Mg4Sn3SiN8 (space group P3m1); HSE06+D3(BJ)-ATM (remark: doubtful: it includes the strain energy of another functional's geometry); E_mix (ref. MgSiN2 and MgSnN2, both P3m1) -7.030 meV atom⁻¹